Compound	Symmetry	System	Theory	Largest lasting magnetic moment of any d shell in the paramagnetic regime [μ_B]	Maximum instantaneous local moment of a d shell [μ_B]
WMoIr3Co3	P-6m2, hexagonal	-	PBEsol+DMFT	0.328	1.759
W3VS4Se4	P3m1, trigonal	-	PBEsol+DMFT	0.519	1.847
CrIr3	Pm-3m, cubic	niobium-for-iridium substitution (NbIr), 8.33% Nb	PBEsol+DMFT	1.084	2.291
Ca2CoTeO6	P2_1/c, monoclinic	indium-for-calcium substitution (InCa), 1 in 8	PBEsol+DMFT	2.868	2.895